When a Si DB with three O nearest neighbours near the Si(001)/SiO2 interface (model #2) (2.6 Å into the amorphous SiO2 from interface 1, total charge 0, reaction: Si• + NH3 → Si-NH2 + H) is calculated with HISS (remark: one path at one site in one model; the bonds that change differ from those named; the released atom ends up bonded, not free; only one step of a longer route, starting from an intermediate; not checked against measurements), the energy of the transition state relative to the neutral dangling bond alone and NH3 in the gas is 0.31 eV and the energy of the final state relative to the neutral dangling bond alone and NH3 in the gas is -0.77 eV.